Calculated properties

Crystal; Case; Method; Remark; Result
α-cristobalite SiO2(101) with 4.9 single silanols per nm²; "C atom (in C13H17HfO; bonded to 3 H and C; one of 2 alike) of the adsorbed product of the step O-H* + Hf(MeCp)2Me(OMe) → O-Hf(MeCp)2(OMe)* + CH4, coverage 0.61 per nm²"; r2SCAN+rVV10; the product may have lower forms; "bond length C-H 1.09 Å; bond length C-C 1.49 Å; height above the adsorbate-free surface's top heavy atom 1.7 Å"
Ru(0001) with a quarter monolayer of atomic oxygen adsorbed at hcp hollows in a (2×2) arrangement; C atom (bonded to H, 2 C and Ru, and to Ru of the surface) of intact adsorbed (benzene)(1,3-cyclohexadiene)ruthenium, adsorbed at an areal density of 0.99/nm²; r2SCAN+rVV10; -; "bond length C-H 1.15 Å; bond length C-C 1.44 Å; bond length C-Ru 2.12 Å; bond length C-Ru (to the surface) 2.40 Å; height above the adsorbate-free surface's top heavy atom 1.2 Å"
bare Ir(111); "C atom (bonded to H, 2 C and Ru; one of 6 alike) of intact adsorbed RuCp2, coverage 0.98 per nm²"; r2SCAN+rVV10; "partly dissociated, with a bond stretched by over 18%; at best metastable, as a reacted form is lower"; "bond length C-H 1.08 Å; shortest bond length C-C 1.42 Å; longest bond length C-C 1.43 Å; bond length C-Ru 2.16 Å; height above the adsorbate-free surface's top heavy atom 3.9 Å"
pristine Rh(111); "C atom (bonded to H and 2 C, and to Rh of the surface; one of 6 alike) of intact adsorbed benzene, adsorbed at an areal density of 1.01/nm²"; r2SCAN+rVV10; -; "bond length C-H 1.08 Å; shortest bond length C-C 1.43 Å; longest bond length C-C 1.46 Å; bond length C-Rh (to the surface) 2.17 Å; height above the adsorbate-free surface's top heavy atom 2.2 Å"
O/TiN(111) (1 ML in bulk-continuation N sites, 1/3 of the O present as OH); "C atom (in C6H19N2Si, which has no bond to the surface; bonded to 3 H and Si; C-Si 1.84 Å) of reacted SiMe2(NMe2)2 (turned into C6H19N2Si (with H from the slab, with no bond to the surface)), adsorbed at an areal density of 1.08/nm²"; r2SCAN+rVV10; "an idealized termination; other products may be lower"; "bond length C-H 1.09 Å; height above the adsorbate-free surface's top heavy atom 2.8 Å"
pristine Pd(111); "C atom (in C2H6N; bonded to 3 H and N; one of 2 alike) of the adsorbed product of the step SiMe3(NMe2) → SiMe3* + NMe2*, adsorbed at an areal density of 0.95/nm²"; r2SCAN+rVV10; the product may have lower forms; "bond length C-H 1.10 Å; bond length C-N 1.47 Å; height above the adsorbate-free surface's top heavy atom 2.6 Å"
pristine Cu(111); "C atom (in CH3Cl2Si; bonded to 3 H and Si) of reacted SiMeCl3 (split into CH3Cl2Si (on Cu) and Cl (on Cu)), adsorbed at an areal density of 1.14/nm²"; r2SCAN+rVV10; other products may be lower; "bond length C-H 1.09 Å; bond length C-Si 1.86 Å; height above the adsorbate-free surface's top heavy atom 3.3 Å"
dimerized Si(100) (2×1) fully covered by OH/H pairs, one per dimer, with the OH groups in line along one side of the row; "C atom (in C3H9Si; bonded to 3 H and Si; one of 3 alike) of the adsorbed product of the step O-H* + SiMe3(NMe2) → O-SiMe3* + HNMe2, adsorbed at an areal density of 0.85/nm²"; r2SCAN+rVV10; the product may have lower forms; "bond length C-H 1.09 Å; bond length C-Si 1.86 Å; height above the adsorbate-free surface's top heavy atom 2.0 Å"
hydroxyl-covered monoclinic ZrO2(-111) with a bridging OH density of 4.5 × 10¹⁴ cm⁻²; "C atom (in C6H6N; bonded to H and 2 C; one of 4 alike) of the adsorbed product of the step OH* + aniline → NHPh* + H2O, adsorbed at an areal density of 0.75/nm²"; r2SCAN+rVV10; the product may have lower forms; "bond length C-H 1.09 Å; shortest bond length C-C 1.39 Å; longest bond length C-C 1.41 Å; height above the adsorbate-free surface's top heavy atom 2.0 Å"
pristine W(110); C atom (bonded to H and 2 C, and to 3 W of the surface) of intact adsorbed Ru(EtCp)2, adsorbed at an areal density of 0.88/nm²; r2SCAN+rVV10; partly dissociated, with a bond stretched by over 18%; "bond length C-H 1.13 Å; shortest bond length C-C 1.49 Å; longest bond length C-C 1.53 Å; shortest bond length C-W (to the surface) 2.29 Å; longest bond length C-W (to the surface) 2.52 Å; height above the adsorbate-free surface's top heavy atom 1.8 Å"
pristine C54 TiSi2(001); C atom (bonded to H, 2 C and Pt, and to Ti of the surface) of intact adsorbed Pt(MeCp)Me3, adsorbed at an areal density of 0.64/nm²; r2SCAN+rVV10; "the thin slab distorts; the surface is metastable, as it has a lower form; partly dissociated, with a bond stretched by over 18%; at best metastable, as a reacted form is lower"; "bond length C-H 1.09 Å; shortest bond length C-C 1.46 Å; longest bond length C-C 1.47 Å; bond length C-Pt 2.28 Å; bond length C-Ti (to the surface) 2.52 Å; height above the adsorbate-free surface's top heavy atom 2.8 Å"
amorphous Al2O3 with 7.2 F atoms/nm²; C atom (bonded to 2 H, C and S) of intact adsorbed EtSH, adsorbed at an areal density of 0.90/nm²; r2SCAN+rVV10; "one small patch, and a learned potential made the glass; the surface is metastable, as it has a lower form; a bond of the surface opens"; "bond length C-H 1.09 Å; bond length C-C 1.51 Å; bond length C-S 1.83 Å; height above the adsorbate-free surface's top heavy atom 1.6 Å"
pristine Co(0001); "C atom (in C4H9S; bonded to 2 H, C and S) of reacted BuSH (split into C4H9S (on Co) and H (on Co)), adsorbed at an areal density of 1.19/nm²"; r2SCAN+rVV10; other products may be lower; "bond length C-H 1.09 Å; bond length C-C 1.52 Å; bond length C-S 1.86 Å; height above the adsorbate-free surface's top heavy atom 3.3 Å"
clean CoSi2(111) surface with Si–Co–Si trilayer termination; "C atom (bonded to 3 H and C; one of 3 alike) of intact adsorbed tBuNH2, adsorbed at an areal density of 0.91/nm²"; r2SCAN+rVV10; -; "bond length C-H 1.09 Å; bond length C-C 1.52 Å; height above the adsorbate-free surface's top heavy atom 3.2 Å"
bare monoclinic HfO2(-111); "C atom (in C3H10NSi; bonded to 3 H and Si; one of 3 alike) of reacted SiMe3(NHSiMe3) (split into C3H9Si (on O) and C3H10NSi (on Hf)), coverage 0.76 per nm²"; r2SCAN+rVV10; other products may be lower; "bond length C-H 1.09 Å; bond length C-Si 1.87 Å; height above the adsorbate-free surface's top heavy atom 3.5 Å"
pristine Mo(110); "C atom (in CH3Al; bonded to 3 H and Al) of the adsorbed product of the step AlMe2* → AlMe* + Me* (earlier: AlMe3 monomer dissociates at its bond to Me), adsorbed at an areal density of 0.89/nm²"; r2SCAN+rVV10; the product may have lower forms; "bond length C-H 1.09 Å; bond length C-Al 1.96 Å; height above the adsorbate-free surface's top heavy atom 4.0 Å"